Calculated properties

HSE12 gives Rh5Al3 (space group Cmmm, no. 65) a volume of 13.3 Å³ per atom.